DFT results

trigonal LaInAlGe2 (P3m1); hybrid DFT (HSE06) (remark: without LO-TO splitting); top optical phonon: 232 cm-1
monoclinic Nb2AsP (Pc); PET-OMat-S+D3(BJ) (machine-learned potential) (remark: without LO-TO splitting); top optical phonon: 375 cm-1
FeGa (P6/mmm); hybrid DFT (HSE06) (remark: without LO-TO splitting); top optical phonon: 314 cm-1
orthorhombic GaAlB2Sb4 (Pmm2), +2% biaxial strain in the (001) plane; optPBE-vdW (remark: without LO-TO splitting); top optical phonon: 478 cm-1
monoclinic CaOBr (C2/m); r2SCAN+D3(BJ) (remark: without LO-TO splitting); top optical phonon: 879 cm-1
monoclinic MgZnPb2Br8 (C2/m), -4.5% uniaxial strain along [010], other dimensions held; PET-MAD-S 1.6+D3(BJ) (machine-learned potential) (remark: without LO-TO splitting); top optical phonon: 253 cm-1
cubic PdAgZn2 (Fm-3m); N12 (remark: without LO-TO splitting); top optical phonon: 172 cm-1
L12 VRh3, +2.4% uniaxial strain along [001]; DFT-LDA (remark: without LO-TO splitting); top optical phonon: 238 cm-1